First-principles data

At the HSE06 hybrid DFT level, Pd3ZnO6 (No. 65) shows a high-frequency relative permittivity of 9.47, a refractive index n of 3.08, a birefringence of 0.353, an electronic zero-frequency reflectivity R(0) of 0.260 and an electronic contribution to the polarizability of 19.3 Å³ per formula unit.
At the HSE06 hybrid DFT level, SnO (No. 31) shows a high-frequency relative permittivity of 6.12, a refractive index n of 2.47, a birefringence of 0.355, an electronic zero-frequency reflectivity R(0) of 0.180 and an electronic contribution to the polarizability of 5.73 Å³ per formula unit. Experimentally, SnO (P4/nmm) has a refractive index of 2.78 (at 589 nm).
According to HSE06 hybrid DFT, B-V2O5 (C2/c) has a high-frequency relative permittivity of 6.84, a refractive index n of 2.62, a birefringence of 0.695, an electronic zero-frequency reflectivity R(0) of 0.200 and an electronic contribution to the polarizability of 11.3 Å³ per formula unit. As measured, V2O5 (Pmmn) has an electronic permittivity of 4 and a refractive index of 2.42.
According to HSE06 hybrid DFT, AuLiF4 (No. 15) has a high-frequency relative permittivity of 2.44, a refractive index n of 1.56, a birefringence of 0.095, an electronic zero-frequency reflectivity R(0) of 0.048 and an electronic contribution to the polarizability of 5.94 Å³ per formula unit.
According to HSE06 hybrid DFT, IrKF6 (No. 148) has a high-frequency relative permittivity of 2.37, a refractive index n of 1.54, a birefringence of 0.022, an electronic zero-frequency reflectivity R(0) of 0.045 and an electronic contribution to the polarizability of 8.71 Å³ per formula unit.
According to r2SCAN meta-GGA, Hf2N2S (No. 164) has a high-frequency relative permittivity of 7.92, an ionic permittivity of 14.8, a refractive index n of 2.81, a birefringence of 0.023, an electronic zero-frequency reflectivity R(0) of 0.226 and an electronic contribution to the polarizability of 11.9 Å³ per formula unit.
At the HSE06 hybrid DFT level, NH4Fe(HCO2)Cl2 (C2/c) shows a high-frequency relative permittivity of 2.68, a refractive index n of 1.64, a birefringence of 0.147, an electronic zero-frequency reflectivity R(0) of 0.058 and an electronic contribution to the polarizability of 12.2 Å³ per formula unit.
At the HSE06 hybrid DFT level, AlInCu2Se2S2 (No. 5) shows a high-frequency relative permittivity of 6.58, a refractive index n of 2.57, a birefringence of 0.021, an electronic zero-frequency reflectivity R(0) of 0.193 and an electronic contribution to the polarizability of 26.5 Å³ per formula unit.
At the HSE06 hybrid DFT level, TiNbO4 (I41md) shows a high-frequency relative permittivity of 5.74, a refractive index n of 2.40, a birefringence of 0.280, an electronic zero-frequency reflectivity R(0) of 0.169 and an electronic contribution to the polarizability of 10.0 Å³ per formula unit.
According to r2SCAN meta-GGA, TiHf3O8 (No. 2) has a high-frequency relative permittivity of 5.04, an ionic permittivity of 18.4, a refractive index n of 2.25, a birefringence of 0.107, an electronic zero-frequency reflectivity R(0) of 0.147 and an electronic contribution to the polarizability of 18.3 Å³ per formula unit.
At the HSE06 hybrid DFT level, Ti3Y2O9 (No. 62) shows a high-frequency relative permittivity of 5.10, a refractive index n of 2.26, a birefringence of 0.028, an electronic zero-frequency reflectivity R(0) of 0.149 and an electronic contribution to the polarizability of 22.6 Å³ per formula unit.
At the HSE06 hybrid DFT level, ReCdBa2O6 (No. 225) shows a high-frequency relative permittivity of 4.80, a refractive index n of 2.19, a birefringence of 0.000, an electronic zero-frequency reflectivity R(0) of 0.139 and an electronic contribution to the polarizability of 19.3 Å³ per formula unit.
At the r²SCAN and r²SCAN+rVV10 level, SmRb3P2S8 (No. 4) shows a high-frequency relative permittivity of 3.99, an ionic permittivity of 3.82, a refractive index n of 2.00, a birefringence of 0.136, an electronic zero-frequency reflectivity R(0) of 0.111 and an electronic contribution to the polarizability of 44.1 Å³ per formula unit.
According to HSE06 hybrid DFT, rock salt RbH has a high-frequency relative permittivity of 2.65, a refractive index n of 1.63, a birefringence of 0.000, an electronic zero-frequency reflectivity R(0) of 0.057 and an electronic contribution to the polarizability of 4.45 Å³ per formula unit.
According to r²SCAN and r²SCAN+rVV10, IrNbSe4 (No. 8) has a high-frequency relative permittivity of 15.5, an ionic permittivity of 5.44, a refractive index n of 3.93, a birefringence of 1.619, an electronic zero-frequency reflectivity R(0) of 0.354 and an electronic contribution to the polarizability of 26.0 Å³ per formula unit.
According to HSE06 hybrid DFT, NbO2 (P21/c) has a high-frequency relative permittivity of 12.0, a refractive index n of 3.46, a birefringence of 0.899, an electronic zero-frequency reflectivity R(0) of 0.304 and an electronic contribution to the polarizability of 6.10 Å³ per formula unit. Experimentally, NbO2 (low-temperature tetragonal, I41/a) has an electronic permittivity of 7.4 (along c, 298 K, IR reflectance oscillator fit).
According to r2SCAN meta-GGA, BaZrTeO6 (P-31c) has a high-frequency relative permittivity of 3.38, an ionic permittivity of 8.16, a refractive index n of 1.84, a birefringence of 0.192, an electronic zero-frequency reflectivity R(0) of 0.087 and an electronic contribution to the polarizability of 15.4 Å³ per formula unit.
At the HSE06 hybrid DFT level, MnZn3S4 (No. 156) shows a high-frequency relative permittivity of 5.12, a refractive index n of 2.26, a birefringence of 0.012, an electronic zero-frequency reflectivity R(0) of 0.150 and an electronic contribution to the polarizability of 22.1 Å³ per formula unit.
According to r²SCAN and r²SCAN+rVV10, defect chalcopyrite CdAl2Te4 (I-4) has a high-frequency relative permittivity of 7.16, an ionic permittivity of 2.44, a refractive index n of 2.68, a birefringence of 0.007, an electronic zero-frequency reflectivity R(0) of 0.208 and an electronic contribution to the polarizability of 36.3 Å³ per formula unit.
According to r2SCAN meta-GGA, Al2SrAs2O7 (No. 155) has a high-frequency relative permittivity of 2.94, an ionic permittivity of 3.89, a refractive index n of 1.71, a birefringence of 0.094, an electronic zero-frequency reflectivity R(0) of 0.069 and an electronic contribution to the polarizability of 17.3 Å³ per formula unit.
According to r2SCAN meta-GGA, ReMg3H7 (No. 194) (remark: has imaginary modes) has a high-frequency relative permittivity of 4.54, a refractive index n of 2.13, a birefringence of 0.070, an electronic zero-frequency reflectivity R(0) of 0.130, an electronic contribution to the polarizability of 13.7 Å³ per formula unit and a highest polar LO phonon frequency of 1805 1/cm.
According to HSE06 hybrid DFT, TiRu2Ge (No. 225) has a high-frequency relative permittivity of 22.5, a refractive index n of 4.74, a birefringence of 0.000, an electronic zero-frequency reflectivity R(0) of 0.425 and an electronic contribution to the polarizability of 11.5 Å³ per formula unit.
At the HSE06 hybrid DFT level, Mg7Eu6H26 (No. 12) shows a high-frequency relative permittivity of 4.69, a refractive index n of 2.17, a birefringence of 0.028, an electronic zero-frequency reflectivity R(0) of 0.136 and an electronic contribution to the polarizability of 58.2 Å³ per formula unit.
According to HSE06 hybrid DFT, Sr2MnSn2O8 (C2/m) has a high-frequency relative permittivity of 3.79, a refractive index n of 1.95, a birefringence of 0.227, an electronic zero-frequency reflectivity R(0) of 0.103 and an electronic contribution to the polarizability of 20.9 Å³ per formula unit.